DFT results

* α-cristobalite SiO2(101) with 2.4 OSiMe3 and 2.4 OH per nm², C atom (in a molecule with no bond to the surface; bonded to H and 2 C; one of 5 alike) of intact adsorbed aniline, coverage 0.61 per nm²: HSE06 ΔSCF on r2SCAN+rVV10 geometries (remark: not checked against measurements; one of several forms of this termination) core-electron binding-energy shift of C 1s relative to C bonded to H and 2 C in aniline vapour, averaged over 5 such atoms -0.81 eV
* amorphous HfO2 with 6.7 OH groups/nm², C atom (bonded to 2 H and 2 C; one of 2 alike) of intact adsorbed BuOH, adsorption density 0.84 nm⁻²: PBEsol ΔSCF on r2SCAN+rVV10 geometries (remark: not checked against measurements; one small patch, and a learned potential made the glass) core-level C 1s binding-energy shift (relative to C bonded to 2 H and 2 C in gaseous BuOH, a mean over 2 such atoms) -0.93 eV